Calculated properties

Mo2Y2Si2C [C2/m] was studied in r2SCAN meta-GGA, where its Y 4d partial density of states at the Fermi level per eV per Y atom equals 0.22, its Mo 4d partial density of states at the Fermi level per eV per Mo atom equals 0.46, its Si 3p partial density of states at the Fermi level per eV per Si atom equals 0.071 and its C 2p partial density of states at the Fermi level per eV per C atom equals 0.051. Ga2FeSc6 [P-62m] was studied in r2SCAN meta-GGA, where its Sc 3d partial density of states at the Fermi level per eV per Sc atom equals 0.61, its Fe 3d partial density of states at the Fermi level per eV per Fe atom equals 0.36, its Ga 4s partial density of states at the Fermi level per eV per Ga atom equals 0.014 and its Ga 4p partial density of states at the Fermi level per eV per Ga atom equals 0.32.